gallium monophosphide (GaP), As$_{Ga}$ defect, net magnetization 0 μB (q = 0), 1 μB (q = -1) | DD-r2SCAN (remark: the carrier changes its orbital on the way; from an extrapolated curve; such barriers missed their lab check, and real ones can be far lower) | activation barrier for capture of an electron at charge 0, Marcus model 0.05 eV
HfS2 (P-3m1) with Br on 2.08% of the S sites (6.2×10²⁰ cm⁻³), bulk layered crystal, periodic array of neutral dopants, at the undoped r2SCAN+rVV10 lattice, no spin-orbit coupling | LAK on r2SCAN+rVV10 geometries (remark: the same calculation in HSE06 missed its lab check) | electron optical mass parallel to c for the rigid-band host at equal carrier concentration 3.81 m₀ | basal-plane (⊥ c) electron conductivity mass of the pristine host under equivalent rigid-band n-type doping 0.520 m₀
2H-moly disulfide in P6$_{3}$/mmc, No. 194, Nb$_{Mo}$–P$_{S}$ complex, 2H polytype, at the measured lattice, charge 0, atom: S with 2 Mo at 2.40 Å and 1 Nb at 2.45 Å, 2.5 Å from the defect | PBEsol ΔSCF on r2SCAN geometries (remark: such values missed their lab check, which had only other elements) | S 2p binding energy shift with respect to the pristine bulk -0.51 eV
α-Al$_{2}$O$_{3}$(0001), hydroxylated, 15.3 bridging OH groups/nm², reaction O-H* + Ta(NtBu)(NEt2)3 → O-Ta(NtBu)(NEt2)2* + HNEt2 (first ligand exchange), 1.37 nm² surface cell | RPBE//r2SCAN+rVV10 (remark: not checked against measurements) | pre-reaction adsorption energy, negative when bound 0.64 eV | reaction energy with both reactants and products at infinite separation 1.22 eV | reaction energy at the most stable site found, from separated reactants to separated products 0.44 eV | product-complex energy relative to the separated reactants (products adsorbed, not yet desorbed) 2.92 eV
gas-phase reaction TiPhCl3 → TiCl3 + Ph | a collision-limit estimate on CCSD(T)//PBE0-D3(BJ) (remark: not checked against measurements) | upper bound on log10(k∞/s⁻¹) at 400 °C -1.8
TiSi2 in Fddd, free-standing 2.98 nm thick (001) film, with a the shortest axis and c the longest, 14 atomic layers, with 5.1 F atoms/nm² adsorbed in an ordered layer on the top face, 300 K, current along [100] | DFT (r2SCAN) (remark: not checked against measurements) | ballistic conductance normalised to width 20.4 G₀/nm | specific ballistic conductance G$_{b}$/A 0.530 ×10¹⁵ S/m² | ratio of ballistic conductance per cross-sectional area to that of the bulk 0.792 | electrical conductivity normalized to the bulk value for the same constant relaxation time 0.634 | ballistic conductance normalised by that of the bare film for the same transport direction 0.973
bilayer of GaSe-type GaInSe2 (Se-In-Ga-Se from the bottom) on SnSe2 in AbC AbbA stacking, registry given bottom first, anions in caps, strained to a shared lattice constant a | rev-vdW-DF2 (remark: not checked against measurements) | Δφ (electrostatic potential in vacuum, above minus below) 312.6 mV | rigid-layer shear mode frequency 15.5 cm⁻¹ | rigid-layer breathing mode frequency 24.7 cm⁻¹
interstitial H near the interface of SiO2 on Si0.75Ge0.25(110) strained to Si, 0.3 Å into the Si0.75Ge0.25 from interface 1, bonded to 2 Si at charge +1, bonded to 1 Si at charge -1 | DFT (r2SCAN) (remark: one site in one model; its rebonding leaves an atom further out short of a bond; the same calculation in HSE06 missed its lab check) | disproportionation energy U_eff for 2 D^q → D^(q+1) + D^(q−1), q = 0 -0.48 eV
Al(CH$_{3}$)$_{2}$F* → Al(CH$_{3}$)$_{2}$* + F* on Al/Ru-terminated RuAl(110) | harmonic transition-state theory on optB88-vdW//rev-vdW-DF2 (remark: the same calculation in rev-vdW-DF2 missed its lab check on barriers) | log10 of the forward rate constant in s⁻¹ at 200 °C 5.5 | log10 of the forward rate constant in s⁻¹ at 300 °C 6.9 | log10 of the forward rate constant in s⁻¹ at 400 °C 7.8 | log10 of the reverse rate constant in s⁻¹ at 300 °C, per site at unit coverages 11.0 | reactive sticking coefficient at 300 °C (log10) 0.0
amorphous multicomponent oxide with In, Ga and Zn cations in a mole ratio of 4:1:1, In atom (with a share of the trapped electrons; neighbours O at 2.06, 2.20, 2.25 and 2.38 Å; nearest metal In at 2.92 Å; 1.62 Å from the defect) at an O vacancy with one H 4.1 Å away (charge -1; as H on metal; the missing O was bonded to 3 In and 1 Ga; the metals nearest to the vacant site are In at 1.6 Å, In at 1.7 Å, In at 2.5 Å, In at 3.3 Å and In at 3.4 Å) | HSE06 ΔSCF on r2SCAN geometries (remark: not checked against measurements; a learned potential made the glass; it may ionize in a larger cell; metals trap two of the electrons, and in HSE06 such forms are almost never as stable as charge +1; without the cell's charged background, about 0.2 eV higher per unit of positive charge) | ΔBE(In 3d) relative to the In mean in the defect-free film -0.84 eV
SiH$_{2}$* → SiH* + H* on Co/Si-terminated CoSi$_{2}$(110) | rev-vdW-DF2 (remark: not checked against measurements) | ΔE$_{r}$ (each adsorbed species calculated separately) -0.36 eV
tetragonal (P42/nmc) HfO2 with Lu on 6.25% of the cation sites and compensating vacancies on 1.56% of the O sites, clamped to the polar phase's (111) plane at +2% biaxial strain, in its own lowest orientation, one quasi-random Hf30Lu2O63 cell | DFT-PBEsol (remark: the same calculation in r2SCAN+rVV10 missed its lab check; the tetragonal cell is distorted, and is tetragonal only on average) | average clamped static dielectric constant 28.7 | zero-frequency out-of-plane permittivity, strain-clamped, with the fourfold axis roughly 55° from the film normal 25.2 | smallest eigenvalue of the static ε$_{r}$ tensor at zero strain change 20.5 | intermediate principal value of the clamped static dielectric tensor 29.9 | largest principal low-frequency dielectric constant, clamped (fixed strain) 35.7
niobium monoarsenide (NbAs) in I4$_{1}$md, No. 109, free-standing (001) slab, 2.95 nm thick,, thickness: 20 atomic layers, termination: asymmetric (Nb on top), top-side adsorbate: ordered F at 8.3 atoms/nm², temperature: 300 K, transport axis: in-plane <100> with the higher conductance | DFT (r2SCAN) (remark: not checked against measurements) | ballistic conductance normalised to width 8.68 G₀/nm | specific ballistic conductance G$_{b}$/A 0.228 ×10¹⁵ S/m² | ratio of ballistic conductance per cross-sectional area to that of the bulk 4.52 | electrical conductivity normalized to the bulk value for the same constant relaxation time 3.76
clean Ta(110), surface Ta atom (bonded to H and 10 Ta; level with the adsorbate-free surface's top heavy atom; one of 2 alike) beside the adsorbed product of the step NH2* → NH* + H* (earlier: NH2 is adsorbed alone), coverage = 0.81/nm2 | r2SCAN ΔSCF on r2SCAN+rVV10 geometries (remark: the product may have lower forms) | Ta 4f7/2 binding energy (referenced to the Fermi level, calibrated to one measured line) 21.93 eV | Ta 4f7/2 chemical shift referenced to the substrate's own Ta 4f7/2 line 0.36 eV | initial-state contribution to the Ta 4f7/2 core-level shift relative to the substrate peak 0.45 eV | relaxation contribution to the Ta 4f7/2 chemical shift with respect to the substrate peak -0.09 eV
reactant complex of the gas-phase protolysis V(N(CH$_{3}$)$_{2}$)4 + CH$_{3}$OH → V(N(CH$_{3}$)$_{2}$)3(CH$_{3}$O) + HN(CH$_{3}$)$_{2}$, in the doublet electronic state | ωB97M-V//ωB97X-D3(BJ) (remark: not checked against measurements) | enthalpy relative to the separated reactants at 298 K -24.6 kJ mol⁻¹
GaN(10-10), clean surface, band of the antisymmetric C-H stretch of CH3 bonded to Si (the highest in wavenumber of 3 such; 2 modes per cell) at the reacting site after the step SiMe3(NMe2) → SiMe3* + NMe2*, cell area 1.0 nm² | DFT-PBEsol (remark: not checked against measurements; the product may have lower forms; rough, from few k-points) | IR intensity per cell summed over both in-plane directions 4.8 km/mol
hafnium(IV) silicate (HfSiO$_{4}$) in I4$_{1}$/amd, No. 141, Al$_{Si}$–V$_{O}$ complex, charge +1, Cs symmetry, local vibrational mode: the 2nd highest of 2, mostly of atoms other than the defect's Al, in a phonon gap | HSE06 at r2SCAN's lattice (remark: its lab check passed, but had no case like this) | harmonic frequency 847 cm⁻¹
one Al adatom on freestanding perfect 1H-WSe$_{2}$ monolayer with the in-plane lattice expanded by 4% biaxially | HSE06+rVV10 on r2SCAN+rVV10 geometries (remark: the same calculation in r2SCAN+rVV10 missed its lab check; at its deepest site the atom has taken the place of one W, which it pushed off) | binding strength at the deepest site, measured from the isolated atom (positive if bound) 2.17 eV
anatase TiO$_{2}$(001) surface hydroxylated with 4.7 singly coordinated (terminal) OH per nm², reaction O-H* + SiH2Cl2 → O-SiH2Cl* + HCl (first ligand exchange), 1.28 nm² surface cell | rev-vdW-DF2//r2SCAN+rVV10 (remark: r2SCAN+rVV10 missed its lab check on barriers; other bonds change too; the saddle covers only part of the step) | apparent barrier referenced to separated reactants 0.09 eV | E$_{a}$,overall incl. desorption (largest energy increase from any state to a later one) 0.58 eV
beta-Ga2O3 in C2/m, vanadium (V, which isn't a vacancy) on Ga's site, on the Ga site with 6 O neighbours at a mean 2.00 Å, net spin 0 μB at charge +2 and 1 μB at charge +1, in a metastable form at charge +2 | DFT (r2SCAN) (remark: this method missed its lab check) | trap level E$_{t}$ − E$_{v}$ (+/2+) 0.68 eV | trap depth E$_{c}$ − E$_{t}$ (+/2+) 2.34 eV
the aqueous cleavage of the Si-Ge bond of SiH2(GeH3)-GeH3 (a cluster model of SiGe) by OH⁻, 4 further explicit waters, etchant at 1 mol/L, associative path | LC-ωPBE-D3(BJ)/SMD//B3LYP-D4 (remark: this method missed its lab check; ωB97M-V's barriers for Ge and SiGe are far above those from measured etch rates) | Gibbs free energy of activation ΔG‡ at 25 °C for the greatest climb from the reactants or any previously reached minimum 56.2 kJ mol⁻¹ | log10 k (Eyring, per bond, k in s⁻¹, 25 °C, 1 M etchant) 2.9
Re on Hf's site in amorphous Hf41Si11N48, mean over sites | DFT (r2SCAN) (remark: not checked against measurements; a learned potential made the glass; some hops don't start from their lowest state; sites were chosen for an easy hop of the host's atom) | binding energy to a neighboring Hf vacancy (positive = attractive) -0.59 eV
tungsten monocarbide (WC) in P-6m2, No. 187, vacancy-mediated migration of Be, W-site substitutional–vacancy pair, vacancy also on the W site | optB86b-vdW on r2SCAN geometries (remark: not checked against measurements; activation energies built on it missed their lab check) | migration energy in the (001) plane 3.41 eV | E$_{m}$ (3D), upper bound 4.10 eV | highest saddle-point energy for solute jumps, relative to the most stable solute–vacancy pair 0.63 eV
Co interstitial in a-TeO$_{2}$, ground-state site in each structural model, averaged over models | PBEsol on r2SCAN geometries (remark: not checked against measurements; a learned potential made the glass; charge or spin leaves the guest in some cells) | trap level E$_{t}$ − E$_{v}$ (-/0) 2.38 eV
amorphous HfO2 with 6.7 OH per nm², Cl atom (in Cl3Zr; bonded to Zr; one of 2 alike) of the adsorbed product of the step O-H* + ZrCl4 → O-ZrCl3* + HCl, coverage 0.84 per nm² | r2SCAN ΔSCF on r2SCAN+rVV10 geometries (remark: its lab check passed, but had no case like this; one small patch, and a learned potential made the glass; the product may have lower forms) | Cl 2p3/2 core ionization energy (relative to the vacuum level of the surface with no adsorbate, calibrated using one experimental peak) 203.04 eV
hexagonal boron nitride, B$_{N}$–V$_{N}$ complex, at the measured lattice, charge 0, spin 1/2, about Cs symmetry, nucleus: B with 2 N at 1.43 to 1.44 Å and 1 B at 1.58 Å, 1.58 Å from the atom with the most spin | hybrid DFT (HSE06) (remark: in a test radical the isotropic part was over 25% off the all-electron value) | A(¹¹B) principal value (smallest in magnitude) -10.3 MHz | intermediate-magnitude principal value of the ¹¹B hyperfine tensor -16.6 MHz | boron-11 HFC principal value (largest in magnitude) -18.9 MHz | core contribution to A$_{iso}$(¹¹B) -2.30 MHz
amorphous multicomponent oxide with In, Ga and Zn cations in a mole ratio of 5:1:3, Ga atom (bonded to 4 O; 3.34 Å from the defect) at an O vacancy (charge 0; the missing O was bonded to 2 In and 2 Zn; nearest metals Zn at 1.6 Å, Zn at 1.7 Å, In at 2.0 Å, In at 2.3 Å and Ga at 3.3 Å) | DFT (r2SCAN) (remark: not checked against measurements; a learned potential made the glass; the structure isn't a minimum in HSE06; with the core hole its sign may differ) | Ga 1s XPS binding energy shift (initial-state approximation) referenced to the mean of all Ga sites in the defect-free film 0.20 eV | initial-state Ga 1s core-level shift (CLS) from the same atom's binding energy in the pristine structure -0.01 eV
Y$_{2}$Si$_{2}$O$_{7}$ glass, reaction Si-O + NH3 → Si-NH2 + H-O of one molecule with one Si-O bond, for cleavage of one 1.65 Å bond chosen for its low final-state energy, with attack on Si bound to 4 O and the leaving O bridging 1 Si and 2 Y at 92° and 122° to the cleaved bond | transition-state theory on r2SCAN+rVV10 (remark: not checked against measurements; a learned potential made the glass; other bonds change too; may be several orders of magnitude too high; the search is unsure in glasses with a metal; includes the molecule's move from another atom, where it may react more easily; rough, as the saddle's unstable mode wasn't resolved; no tunnelling or back reaction) | log10 of the rate constant in s⁻¹ from the pre-reaction complex at 25 °C -0.2
gaseous W(OH)2, name: dihydroxotungsten | binary-encounter-Bethe (BEB) theory on G0W0 levels//ωB97X-D3(BJ) (remark: not checked against measurements; a ground state's spin is unsure) | maximum total EI cross section 10.9 Å² | electron ionization (EI) cross-section peak energy 70 eV
isolated system of one neutral tantalum atom and one neutral mercury atom, head-on impact, CM-frame energies, lowest electronic state obtained | scalar-relativistic CCSD(T) (remark: not checked against measurements; lacks spin-orbit coupling, which matters here) | apsis of the collision at 1 eV 2.336 Å | apsis of the collision at 30 eV 1.559 Å | apsis of the collision at 100 eV 1.261 Å
a-InGaO (In:Ga = 1:2), In atom (bonded to 5 O; 3.68 Å from the defect) at interstitial H (charge -1; as H on metal; nearest metals Ga at 1.7 Å, Ga at 1.9 Å, In at 3.3 Å, Ga at 3.4 Å and Ga at 3.4 Å) | DFT (r2SCAN) (remark: not checked against measurements; a learned potential made the glass; usually not the lowest form at this charge; without the cell's charged background, about 0.2 eV higher per unit of positive charge; with the core hole its sign may differ) | In 1s XPS binding energy shift (initial-state approximation) referenced to the mean of all In sites in the defect-free film 0.31 eV | initial-state In 1s core-level shift (CLS) from the same atom's binding energy in the pristine structure -0.10 eV
alpha-quartz silicon(IV) oxide in P3$_{2}$21, No. 154, Tc$_{Si}$ defect, charge +1, spin 1, about C2 symmetry, nucleus: Si with 4 O at 1.59 to 1.66 Å, 3.23 Å from the atom with the most spin, mean of 2 alike | PBEsol on HSE06 geometries | Voronoi atomic spin population ρ 0.009 electrons